rev-vdW-DF2 run on solid Pd(C12H28NP2Te2)2 (C12H28NP2Te2 has SMILES CC(C)P(=[Te])(N=P([Te-])(C(C)C)C(C)C)C(C)C), molecular crystal, space group P-1, 1 formula unit per primitive cell (remark: this method missed its lab check on differences between like compounds; this functional's sublimation energies depend on the pseudopotentials) finished: sublimation enthalpy at 298 K = 226.3 kJ/mol